Calculated properties

Within RPBE//r2SCAN+rVV10, the ligand transfer F* + B(OCH3)3 → OCH3* + BF(OCH3)2, which hands OCH3 to a top Si atom (originally bonded to 3 O and 1 F) on α-cristobalite SiO2(101) with 4.9 F per nm² (1.63 nm² cell) (remark: r2SCAN+rVV10 missed its lab check on barriers) is found to have an activation energy from the adsorbed state of 1.17 eV, an E_TS − E_separated reactants of 1.63 eV, an E_TS − E_products(ads) of 1.19 eV and a highest overall barrier between any state and a later state, with the desorption step counted of 1.63 eV.